{"formula": "NiP2Ta", "sg": "P63/mmc", "xc": "PBEsol", "remark": "without LO-TO splitting", "highest Γ-point phonon frequency [cm-1]": 368}
{"formula": "CdSe3Zn2", "sg": "P3m1", "case": "at 3 GPa", "xc": "r2SCAN", "remark": "without LO-TO splitting", "highest Γ-point phonon frequency [cm-1]": 243}
{"formula": "In2Ga3As3P2", "sg": "R3m", "xc": "PET-OMat-S (machine-learned potential)", "remark": "without LO-TO splitting", "highest Γ-point phonon frequency [cm-1]": 341}
{"formula": "MoNiRh", "sg": "P63/mmc", "xc": "r2SCAN", "remark": "doubtful; without LO-TO splitting", "highest Γ-point phonon frequency [cm-1]": 256}